Calculated properties

The Ni(Mg) defect in ordered Mg₀.₅Zn₀.₅Se (P4̄m2) (an ordered alloy, in the growth that favours it most, with chemical potentials relative to the elements of 0 eV for Ni and -2.2 eV for Mg) was studied in r2SCAN+rVV10 with HSE06 band edges (remark: the defect may not keep this charge in a larger cell; not checked against measurements), where its formation energy at the VBM for charge state +2 equals 0.66 eV. Within r2SCAN with HSE06 band edges, the C(O) defect in tetragonal perovskite BaTiO₃ (on the 2c site with 2 Ti neighbours at a mean 1.99 Å, in the growth that favours it most, with chemical potentials relative to the elements of 0 eV for C and -4.55 eV for O) (remark: the perfect host is probably unstable at 0 K; an unsure finite-size correction; not checked against measurements) is found to have a formation energy at the VBM for charge state +6 of -11.06 eV and a ΔHf (EF = E_VBM + Eg/2) of -1.14 eV. Within r2SCAN with HSE06 band edges, the Sn(As) defect in ordered In₀.₂₅Al₀.₇₅As (P4̄3m) (an ordered alloy, in the growth that favours it most, with chemical potentials relative to the elements of 0 eV for Sn and -0.78 eV for As) (remark: not checked against measurements) is found to have a formation energy at the VBM for charge state +3 of 1.92 eV, a formation energy at the VBM for charge state +2 of 1.56 eV, a formation energy at the VBM for charge state +1 of 1.49 eV, a formation energy at the VBM for charge state -1 of 2.52 eV and a ΔHf (EF = E_VBM + Eg/2) of 1.44 eV. The Br(S) defect in ordered GeSe₀.₂₅S₀.₇₅ (P1̄) (an ordered alloy, on the 2i site with 3 Ge neighbours at a mean 2.44 Å, in the growth that favours it most, with chemical potentials relative to the elements of -1.08 eV for Br and -0.6 eV for S) was studied in r2SCAN+rVV10 with HSE06 band edges (remark: not checked against measurements), where its formation energy at the VBM for charge state +1 equals 0.27 eV, its formation energy at the VBM for charge state -1 equals 3.06 eV and its ΔHf (EF = E_VBM + Eg/2) equals 1.07 eV. Within r2SCAN with HSE06 band edges, the Ba(Al) defect in luzonite Ga₀.₇₅Al₀.₂₅As (P4̄3m) (an ordered alloy, in the growth that favours it most, with chemical potentials relative to the elements of -2.64 eV for Ba and -1.1 eV for Al) (remark: not converged with the cell's size; not checked against measurements) is found to have a formation energy at the VBM for charge state +2 of 3.63 eV, a formation energy at the VBM for charge state +1 of 3.31 eV, a formation energy at the VBM for charge state 0 of 3.62 eV, a formation energy at the VBM for charge state -1 of 4.38 eV and a ΔHf (EF = E_VBM + Eg/2) of 3.54 eV. Within HSE06, the Wᵢ defect in CdI2-type HfS₂ (with the pure elements as reservoirs) (remark: a lower state may be missing; a hybrid suits this metal reservoir poorly; not checked against measurements) is found to have a formation energy at the VBM for charge state 0 of 2.45 eV. Within r2SCAN with HSE06 band edges, the B(P) defect in ordered Ga₀.₇₅Al₀.₂₅P (P4̄3m) (an ordered alloy, in the growth that favours it most, with chemical potentials relative to the elements of -0.2 eV for B and -1.05 eV for P) (remark: not checked against measurements) is found to have a formation energy at the VBM for charge state +3 of 4.09 eV, a formation energy at the VBM for charge state +2 of 3.85 eV, a formation energy at the VBM for charge state +1 of 3.50 eV, a formation energy at the VBM for charge state -1 of 3.48 eV, a formation energy at the VBM for charge state -2 of 4.35 eV and a ΔHf (EF = E_VBM + Eg/2) of 2.06 eV. The Ga(Zn) defect in ordered Mg₀.₅Zn₀.₅O (Pmc2₁) (an ordered alloy, in the growth that favours it most, with chemical potentials relative to the elements of -0.48 eV for Ga and 0 eV for Zn) was studied in r2SCAN with HSE06 band edges + a hydrogenic model with r2SCAN's band mass (remark: the host itself is unstable; the chemical potentials are unsure; not checked against measurements), where its formation energy at the VBM for charge state 0 equals 0.66 eV. The P(Si) defect in beta-Si₃N₄ (in the growth that favours it most, with chemical potentials relative to the elements of 0 eV for P and -1.6 eV for Si) was studied in r2SCAN with HSE06 band edges (remark: an unsure finite-size correction; not checked against measurements), where its formation energy at the VBM for charge state -4 equals 23.01 eV and its formation energy at the VBM for charge state -5 equals 28.37 eV. Within r2SCAN with HSE06 band edges, the Mn(Mg) defect in normal spinel MgAl₂O₄ (in the growth that favours it most, with chemical potentials relative to the elements of 0 eV for Mn and -2.09 eV for Mg) (remark: an unsure finite-size correction; not checked against measurements) is found to have a formation energy at the VBM for charge state +3 of -4.69 eV. Within r2SCAN with HSE06 band edges + a polaron self-interaction correction, the In(La) defect in cubic La₂O₃ (on the 8a site with 6 O neighbours at a mean 2.45 Å, in the growth that favours it most, with chemical potentials relative to the elements of -3.15 eV for In and -7.53 eV for La) (remark: not checked against measurements) is found to have a formation energy at the VBM for charge state +1 of 0.30 eV. The Ptᵢ defect in HfSiO₄ (I4₁/amd) (with the pure elements as reservoirs) was studied in HSE06 (remark: a lower state may be missing; a hybrid suits this metal reservoir poorly; not checked against measurements), where its formation energy at the VBM for charge state 0 equals 6.51 eV, its formation energy at the VBM for charge state -2 equals 16.89 eV and its formation energy at the VBM for charge state -4 equals 30.03 eV. C on O's site in wurtzite ZnO (P63mc) (in the growth that favours it most, with chemical potentials relative to the elements of 0 eV for C and -3.28 eV for O) was studied in r2SCAN with HSE06 band edges (remark: an unsure finite-size correction; not checked against measurements), where its formation energy at the VBM for charge state +6 equals -1.23 eV. The Ta(Al) defect in ordered In₀.₅Al₀.₅P (P4̄m2) (in the growth that favours it most, with chemical potentials relative to the elements of -1.85 eV for Ta and -1.29 eV for Al) was studied in r2SCAN with HSE06 band edges (remark: the defect may not keep this charge in a larger cell; not checked against measurements), where its formation energy at the VBM for charge state -2 equals 7.88 eV. Within r2SCAN with HSE06 band edges, the Ag(Nb) defect in B-Nb₂O₅ (in the growth that favours it most, with chemical potentials relative to the elements of 0 eV for Ag and -7.36 eV for Nb) (remark: not checked against measurements) is found to have a formation energy at the VBM for charge state -1 of 6.98 eV, a formation energy at the VBM for charge state -2 of 8.51 eV, a formation energy at the VBM for charge state -3 of 10.60 eV, a formation energy at the VBM for charge state -4 of 13.32 eV and a ΔHf (EF = E_VBM + Eg/2) of 4.45 eV. Within r2SCAN with HSE06 band edges, the Mo(Zn) defect in Zn₂SnO₄ (P4₁22) (on the 4a site with 6 O neighbours at a mean 2.13 Å, in the growth that favours it most, with chemical potentials relative to the elements of -0.86 eV for Mo and -0.48 eV for Zn) (remark: a lower state may be missing; an unsure finite-size correction; not checked against measurements) is found to have a formation energy at the VBM for charge state +4 of -6.47 eV and a formation energy at the VBM for charge state +3 of -5.72 eV. The As(Zn) defect in zinc-blende ZnS (F4̄3m) (in the growth that favours it most, with chemical potentials relative to the elements of 0 eV for As and -1.63 eV for Zn) was studied in r2SCAN with HSE06 band edges (remark: not checked against measurements), where its formation energy at the VBM for charge state +2 equals -0.03 eV, its formation energy at the VBM for charge state +1 equals 0.29 eV, its formation energy at the VBM for charge state 0 equals 2.25 eV, its formation energy at the VBM for charge state -1 equals 4.97 eV, its formation energy at the VBM for charge state -2 equals 8.36 eV and its ΔHf (EF = E_VBM + Eg/2) equals 1.98 eV. Within r2SCAN with HSE06 band edges, the Rh(Si) defect in Si₂CN₄ (Aea2) (with chemical potentials relative to the elements of 0 eV for Rh and -2.98 eV for Si) (remark: the host itself is unstable; the chemical potentials are unsure; not checked against measurements) is found to have a formation energy at the VBM for charge state +2 of 2.85 eV, a formation energy at the VBM for charge state +1 of 2.89 eV, a formation energy at the VBM for charge state 0 of 4.03 eV, a formation energy at the VBM for charge state -1 of 6.33 eV, a formation energy at the VBM for charge state -2 of 10.26 eV and a ΔHf (EF = E_VBM + Eg/2) of 3.45 eV. Within r2SCAN+rVV10 with HSE06 band edges + a hydrogenic model with r2SCAN's band mass, the Zn(Bi) defect in rhombohedral Bi₂Te₃ (in the growth that favours it most, with chemical potentials relative to the elements of -1.07 eV for Zn and -0.67 eV for Bi) (remark: not checked against measurements) is found to have a formation energy at the VBM for charge state 0 of 0.99 eV. Within r2SCAN+rVV10 with HSE06 band edges, interstitial Ru in rock-salt PbSe (Fm-3m) (in the growth that favours it most, with chemical potentials relative to the elements of 0 eV for Ru) (remark: a lower state may be missing; not checked against measurements) is found to have a formation energy at the VBM for charge state +3 of 2.24 eV, a formation energy at the VBM for charge state +2 of 2.31 eV, a formation energy at the VBM for charge state +1 of 2.51 eV, a formation energy at the VBM for charge state 0 of 3.09 eV, a formation energy at the VBM for charge state -1 of 3.85 eV and a formation energy at the VBM for charge state -2 of 4.81 eV. The Si(Al) defect in ordered Ga₀.₂₅Al₀.₇₅P (P4̄3m) (an ordered alloy, in the growth that favours it most, with chemical potentials relative to the elements of -0.25 eV for Si and -1.38 eV for Al) was studied in r2SCAN with HSE06 band edges + a hydrogenic model with r2SCAN's band mass (remark: not checked against measurements), where its formation energy at the VBM for charge state 0 equals 0.93 eV. Within HSE06, the Agᵢ defect in ordered Hf₀.₅Zr₀.₅O₂ (P2₁) (an ordered alloy, with the pure elements as reservoirs) (remark: a lower state may be missing; the guest may have taken a host atom's site; not checked against measurements) is found to have a formation energy at the VBM for charge state -1 of 11.61 eV.